Calculated properties

shorted FeCAP made of (001)-oriented Pca21 Hf0.5Zr0.5O2 and Mo(110) electrodes, 8 cation planes thick, ordered alloy, bcc Mo strained to fit the film, abrupt single-domain model, polarization counted from cubic fluorite, polarized from bottom to top, with one O vacancy between cation planes 6 and 7 from the bottom, on a site that is threefold in the bulk, one per 79 Å², neutral cell; r²SCAN+rVV10 (remark: not checked against measurements); nearest Zr-to-vacancy distance (relaxed) 2.14 Å; nearest O-to-vacancy distance (relaxed) 2.48 Å; nearest Hf-to-vacancy distance (relaxed) 2.01 Å
short-circuited MoSi2(001)/Hf0.5Zr0.5O2(001)/MoSi2(001) capacitor with a ferroelectric Pca2_1 film and Si-terminated electrodes, 8 cation planes thick, ordered alloy, tetragonal MoSi2 strained to fit the film, abrupt single-domain model, polarization counted from cubic fluorite, polarized from bottom to top, with one O moved from the film's outermost layer into the electrode at the top interface, one per 53 Å², neutral cell; r²SCAN+rVV10 (remark: not checked against measurements); nearest Zr-to-vacancy distance (relaxed) 1.87 Å; nearest Si-to-vacancy distance (relaxed) 2.66 Å; nearest O-to-vacancy distance (relaxed) 1.99 Å; nearest Hf-to-vacancy distance (relaxed) 2.27 Å; distance from the moved O to the nearest Si (after relaxation) 1.78 Å; distance from the moved O to the nearest Mo (after relaxation) 2.15 Å
short-circuited CoAl(110)/Hf0.5Zr0.5O2(001)/CoAl(110) capacitor with a ferroelectric Pca2_1 film, 8 cation planes thick, ordered alloy, CsCl-type CoAl strained to fit the film, abrupt single-domain model, polarization counted from cubic fluorite, polarized from bottom to top, with one O moved from the film's outermost layer into the electrode at the top interface, one per 79 Å², neutral cell; r²SCAN+rVV10 (remark: not checked against measurements; the electrode is strained by up to 6.9%); nearest Zr-to-vacancy distance (relaxed) 1.86 Å; nearest O-to-vacancy distance (relaxed) 1.82 Å; nearest Hf-to-vacancy distance (relaxed) 2.30 Å; nearest Al-to-vacancy distance (relaxed) 2.39 Å; distance from the moved O to the nearest Co (after relaxation) 1.93 Å; distance from the moved O to the nearest Al (after relaxation) 1.83 Å